Simulation summary

CeCuSbF (space group P4/nmm, tetragonal); r²SCAN; average volume per atom 19.4 Å3/atom